BaMnFeP2 (I-4m2), (100) surface, 3.8 Å film
functional: PBEsol+DMFT
maximum PM-phase persistent d-shell moment: 3.593 μ_B
maximum equal-time d-shell moment: 3.732 μ_B

LiNbO3-type zinc metastannate (R3c)
functional: mBEEF
calculated widest gap in the density of states around EF: 2.018 eV
calculated E_LUMO − E_HOMO: 2.018 eV
expt.: band gap 3.4 eV

NbRhCo4 (F-43m), neutral Co-on-Rh antisite, 24-atom cell, from the pure elements
functional: r²SCAN
remark: doubtful: it includes the strain energy of another functional's geometry
formation energy E_f: 0.72 eV

triclinic ZnAs2F12 (P-1), freestanding sheet, 2 layers
functional: r2SCAN+D3(BJ)
E_vac − E_CBM: 5.72 eV

L10 VIr, Al replacing vanadium, 1 in 16
functional: HSEsol
electronic DOS in a window of about ±0.4 eV centered on the Fermi energy: 0.680 states/eV per atom

monoclinic Pt2NiCu2Al7 intermetallic (Cm)
functional: HSE06
electronic DOS in a window of about ±0.4 eV centered on the Fermi energy: 0.335 states/eV per atom

cubic titanium copper oxide Ti3Cu2O (P4_132), (0 0 1) face, 10.0 Å film
functional: HSE06
remark: doubtful: it includes the strain energy of another functional's geometry
γ_surf: 2.04 J/m2

Pt5Se8Te2 (P-1), Cl substituting for Se (site 1 of 4), 1 in 16
functional: SevenNet-l3i5 (machine-learned potential)
remark: doubtful: it includes the strain energy of another functional's geometry
ΔE_sub: 0.16 eV

tetragonal Pd4In3Al intermetallic (P4/mmm), neutral Pd on the Al site, 32-atom cell
functional: N12
electronic DOS in a window of about ±0.4 eV centered on the Fermi energy: 0.365 states/eV per atom

tetragonal cesium potassium palladium hydride CsKPdH4 (I-4m2)
functional: HSE06
average volume per atom: 22.6 Å³ per atom

Sc2Cu2Zn (P4/mbm), (100) surface, 3.5 Å film
functional: r²SCAN
electronic DOS in a window of about ±0.2 eV centered on the Fermi energy: 0.715 states/eV per atom

monoclinic Nb2Mo2S3Se5 (Cm), freestanding sheet, 1 layer
functional: r2SCAN+rVV10
remark: doubtful
E_vac − E_VBM: 5.91 eV